First-principles data

[HSE06 on r2SCAN geometries] amorphous form of InGaZnO4, O atom (bonded to 2 Ga and 1 Zn; 1.86 Å from the defect) at interstitial H (charge +1; as a hydroxyl; nearest metals Ga at 2.4 Å, In at 2.6 Å, Ga at 2.8 Å, Ga at 2.9 Å and Zn at 3.0 Å) (remark: such values missed their lab check; a learned potential made the glass; includes a lasting rearrangement of the glass): quadrupole coupling C_Q of ¹⁷O = 3.49 MHz
[HSE06 on r2SCAN geometries] amorphous form of In2O3, O atom (bonded to 3 In at 2.05 to 2.16 Å), defect-free, quenched sample 3 (remark: such values missed their lab check; a learned potential made the glass): quadrupole coupling C_Q of ¹⁷O = 5.89 MHz
[LAK on r2SCAN geometries] amorphous indium gallium zinc oxide with an atomic ratio of In:Ga:Zn = 10:1:1, O atom (bonded to 4 In at 2.02 to 2.63 Å), defect-free, quenched sample 3 (remark: such values missed their lab check; a learned potential made the glass): quadrupole coupling C_Q of ¹⁷O = 3.21 MHz
[HSE06 on r2SCAN geometries] amorphous form of Ga2O3, O atom (bonded to 3 Ga; 2.68 Å from the defect) (the higher in coupling of 2 such) at an O vacancy holding one H (charge -1; as H on metal; the missing O was bonded to 3 Ga; nearest metals Ga at 1.1 Å, Ga at 1.6 Å, Ga at 2.5 Å, Ga at 3.1 Å and Ga at 3.4 Å) (remark: such values missed their lab check; a learned potential made the glass; metals trap two of the electrons, and in HSE06 such forms are almost never as stable as charge +1): quadrupole coupling C_Q of ¹⁷O = 5.44 MHz
[HSE06 on r2SCAN geometries] amorphous indium gallium zinc oxide with an atomic ratio of In:Ga:Zn = 4:1:1, O atom (bonded to 2 In and 1 Ga; 2.80 Å from the defect) at an O vacancy (charge +2; the missing O was bonded to 4 In; nearest metals In at 2.3 Å, In at 2.3 Å, In at 2.5 Å, In at 2.6 Å and Ga at 3.7 Å) (remark: such values missed their lab check; a learned potential made the glass): quadrupole coupling C_Q of ¹⁷O = 5.20 MHz
[DFT (r2SCAN)] amorphous indium gallium zinc oxide with an atomic ratio of In:Ga:Zn = 5:1:3, O atom (bonded to 3 In and 1 Zn at 1.95 to 2.29 Å), defect-free, quenched sample 1 (remark: such values missed their lab check; a learned potential made the glass): quadrupole coupling C_Q of ¹⁷O = -2.19 MHz, field-gradient asymmetry η = 0.78
[LAK on r2SCAN geometries] amorphous indium gallium zinc oxide with an atomic ratio of In:Ga:Zn = 1:1:2, O atom (bonded to 2 In and 2 Zn; 3.13 Å from the defect) at an O vacancy holding one H (charge -1; as H on metal; the missing O was bonded to 3 In and 1 Zn; nearest metals Zn at 1.9 Å, In at 2.2 Å, In at 2.6 Å, In at 3.1 Å and Zn at 3.7 Å) (remark: such values missed their lab check; a learned potential made the glass; metals trap two of the electrons, and in HSE06 such forms are almost never as stable as charge +1; includes a lasting rearrangement of the glass): quadrupole coupling C_Q of ¹⁷O = -2.16 MHz
[LAK on r2SCAN geometries] amorphous Ga-Zn-O with Ga:Zn = 5:1, O atom (bonded to 2 Ga and 1 Zn at 1.88 to 1.99 Å), defect-free, quenched sample 2 (remark: such values missed their lab check; a learned potential made the glass): quadrupole coupling C_Q of ¹⁷O = 2.77 MHz
[HSE06 on r2SCAN geometries] amorphous indium gallium zinc oxide with an atomic ratio of In:Ga:Zn = 3:2:1, O atom (bonded to 2 In, 1 Ga and 1 Zn; 2.69 Å from the defect) at interstitial H (charge +1; as a hydroxyl; nearest metals Ga at 2.4 Å, In at 2.6 Å, In at 2.9 Å, In at 2.9 Å and In at 3.1 Å) (remark: such values missed their lab check; a learned potential made the glass; includes a lasting rearrangement of the glass; the sign means little, as η is near 1): quadrupole coupling C_Q of ¹⁷O = -2.61 MHz
[DFT (r2SCAN)] amorphous indium gallium zinc oxide with an atomic ratio of In:Ga:Zn = 4:2:3, O atom (bonded to 2 In and 1 Ga; 3.71 Å from the defect) at an O vacancy (charge +2; the missing O was bonded to 2 In and 2 Zn; nearest metals Zn at 2.3 Å, In at 2.5 Å, Zn at 2.6 Å, In at 3.1 Å and In at 3.3 Å) (remark: such values missed their lab check; a learned potential made the glass; the sign means little, as η is near 1): quadrupole coupling C_Q of ¹⁷O = -3.24 MHz, field-gradient asymmetry η = 0.95
[HSE06 on r2SCAN geometries] amorphous indium gallium zinc oxide with an atomic ratio of In:Ga:Zn = 2:1:1, O atom (bonded to 3 In; 3.16 Å from the defect) at interstitial H (charge -1; as a hydroxyl; nearest metals In at 2.5 Å, In at 2.7 Å, Zn at 2.8 Å, Zn at 2.8 Å and In at 2.9 Å) (remark: such values missed their lab check; a learned potential made the glass; the structure isn't a minimum in HSE06; metals trap two of the electrons, and in HSE06 such forms are almost never as stable as charge +1; includes a lasting rearrangement of the glass): quadrupole coupling C_Q of ¹⁷O = 4.36 MHz
[HSE06 on r2SCAN geometries] amorphous indium gallium zinc oxide with an atomic ratio of In:Ga:Zn = 1:1:4, O atom (bonded to 4 Zn; 3.61 Å from the defect) (the lower in coupling of 2 such) at interstitial H (charge +1; as a hydroxyl; nearest metals Zn at 2.3 Å, Zn at 2.4 Å, Zn at 2.4 Å, Zn at 2.6 Å and Zn at 2.7 Å) (remark: such values missed their lab check; a learned potential made the glass; includes a lasting rearrangement of the glass): quadrupole coupling C_Q of ¹⁷O = -1.22 MHz
[HSE06 on r2SCAN geometries] amorphous In-Zn oxide (In:Zn = 1:2), O atom (bonded to 2 In and 2 Zn; 2.60 Å from the defect) at an O vacancy holding two H (charge 0; as two H on metals; the missing O was bonded to 4 In; nearest metals In at 2.3 Å, In at 2.6 Å, In at 2.6 Å, In at 2.8 Å and Zn at 3.0 Å) (remark: such values missed their lab check; a learned potential made the glass; the sign means little, as η is near 1): quadrupole coupling C_Q of ¹⁷O = -2.88 MHz
[DFT (r2SCAN)] amorphous Ga-Zn-O with Ga:Zn = 1:5, O atom (neighbours Zn at 1.90 Å (which has 3 O), Zn at 1.92 Å (3 O), Zn at 1.97 Å (4 O), Zn at 2.08 Å (4 O); 2.61 Å from the defect) at an O vacancy (charge +2; the missing O was bonded to 1 Ga and 3 Zn; nearest metals Zn at 2.3 Å, Zn at 2.4 Å, Ga at 2.7 Å, Zn at 2.7 Å and Zn at 3.2 Å) (remark: such values missed their lab check; a learned potential made the glass): quadrupole coupling C_Q of ¹⁷O = 2.20 MHz, field-gradient asymmetry η = 0.80
[LAK on r2SCAN geometries] amorphous indium gallium zinc oxide with an atomic ratio of In:Ga:Zn = 1:3:6, O atom (bonded to 1 In, 1 Ga and 2 Zn; 3.99 Å from the defect) at interstitial H (charge -1; as a hydroxyl; nearest metals Zn at 2.5 Å, Ga at 2.5 Å, In at 2.6 Å, Zn at 2.6 Å and Zn at 2.9 Å) (remark: such values missed their lab check; a learned potential made the glass; metals trap two of the electrons, and in HSE06 such forms are almost never as stable as charge +1; includes a lasting rearrangement of the glass): quadrupole coupling C_Q of ¹⁷O = -2.56 MHz
[DFT (r2SCAN)] amorphous In-Ga oxide (In:Ga = 1:1), O atom (bonded to 1 In and 2 Ga; 2.81 Å from the defect) at an O vacancy holding one H (charge -1; as H on metal; the missing O was bonded to 2 In and 1 Ga; nearest metals In at 1.8 Å, In at 2.1 Å, Ga at 2.1 Å, In at 3.7 Å and Ga at 3.7 Å) (remark: such values missed their lab check; a learned potential made the glass; metals trap two of the electrons, and in HSE06 such forms are almost never as stable as charge +1): quadrupole coupling C_Q of ¹⁷O = 5.73 MHz, field-gradient asymmetry η = 0.18